mBEEF gives the (110) surface of Ta3Au [P4/mmm] (4.8 Å film) a surface energy γ of 2.05 J/m2. DFT-LDA predicts that the (001) facet of orthorhombic IrB2 [Pmmn] (slab thickness = 8.0 Å) (remark: doubtful: it includes the strain energy of another functional's geometry) has a surface energy γ of 2.92 J/m2. r2SCAN+rVV10 gives a neutral vacancy on the sulfur sublattice (V_S) (site 1 of 2) in trigonal TiMo3S2Se6 [P3m1] (calculated in a cell of 48 atoms) a DOS within ~0.4 eV of EF of 0.172 states/eV per atom. WC gives the (100) facet of tetragonal SnHg3Se4 [I-42m] (slab thickness = 15.7 Å) a surface energy γ of 0.50 J/m2. DFT (PBEsol) predicts that the (10-10) facet of hexagonal Hf6GaP2 [P-62m] (slab thickness = 18.5 Å) has a DOS within ~0.2 eV of EF of 0.654 states/eV per atom. DFT (PBEsol) gives a neutral Al vacancy in InAlBSb3 [Imm2] (30-atom cell, from the pure elements) a defect formation energy of 1.04 eV. r2SCAN meta-GGA predicts that a neutral palladium-on-gold antisite (Pd_Au) in hexagonal PdAuO2 [P6_3/mmc] (calculated in a cell of 32 atoms) has a DOS within ~0.4 eV of EF of 0.556 states/eV per atom. HISS predicts that a chlorine-for-selenium substitution (Cl_Se) (site 4 of 4) in triclinic Se2F [P1] (Cl doping level: 6.25%) has a theoretical electronic gap between occupied and empty levels of 1.107 eV, a net magnetic moment of the simulation cell (spin only) of 1 μB and a largest local spin magnetic moment μ_spin of 0.309 μB. r2SCAN meta-GGA gives the (110) facet of tetragonal SrCaAg2 [P4/mmm] (slab thickness = 10.6 Å) a WF of 2.63 eV. BEEF-vdW predicts that the (10-10) facet of hexagonal Ca6PdBi2 [P-62m] (slab thickness = 21.7 Å) has a WF of 3.06 eV. HSE06 hybrid DFT gives Ta4PtNi [P4/mcc] a theoretical bandgap of 0.00 eV. HISS predicts that V2CrGaO6 [R3] (remark: doubtful) has a theoretical widest gap in the density of states around EF of 3.986 eV. HSE06 hybrid DFT gives a neutral tantalum-on-copper antisite (Ta_Cu) in cubic Ta3Cu [Pm-3n] (supercell of 32 atoms, under tantalum-rich conditions) (remark: doubtful: it includes the strain energy of another functional's geometry) a defect formation energy of -0.65 eV. HSE06 hybrid DFT gives monoclinic Mo2Ru3Si3Ge2 [P2/m] a DOS within ~0.4 eV of EF of 0.491 states/eV per atom. DFT-LDA gives Ca3Mg4 [P63/m] a DOS within ~0.4 eV of EF of 0.765 states/eV per atom. PET-OMat-S (machine-learned potential) gives monoclinic Fe2Pd3Ni [C2/m] a cell volume per atom of 12.9 Å3/atom. HSE06 hybrid DFT predicts that a neutral boron-on-rhodium antisite (B_Rh) in tetragonal LaRh2B2N [I4/mmm] (calculated in a cell of 30 atoms) has a DOS within ~0.4 eV of EF of 0.192 states/eV per atom. rMS-RPBEl gives a neutral Se-on-S antisite (site 1 of 2) in Y8PtSe3S4 [R-3m] (64-atom cell) a DOS within ~0.4 eV of EF of 0.461 states/eV per atom. DFT (PBEsol) predicts that the (11-20) facet of trigonal KGeO6I [P312] (slab thickness = 7.6 Å) has a theoretical bandgap of 0.87 eV. PBEsol+DMFT predicts that CdCl2-type NiO2 has a largest long-lived d-shell local moment in the paramagnetic state of 0.000 μB and an instantaneous d-shell moment (maximum over sites) of 1.191 μB. MACE-MPA-0 (machine-learned potential) gives Zr substituting for Tm in TmAuSn [F-43m] (1 in 8) a substitution energy of 1.12 eV. r2SCAN meta-GGA gives a neutral vacancy on the ytterbium sublattice (V_Yb) in NaCl-type YbP (calculated in a cell of 32 atoms) (remark: doubtful) a DOS within ~0.4 eV of EF of 4.461 states/eV per atom. r2SCAN meta-GGA gives Y substituting for La in CaLaPd5P2 [P4/mmm] (1 in 4) a substitution energy of 0.13 eV. HSE03 gives a neutral vacancy on the indium sublattice (V_In) (site 2 of 3) in monoclinic In3NAsSb [Cm] (calculated in a cell of 36 atoms) a DOS within ~0.4 eV of EF of 0.115 states/eV per atom.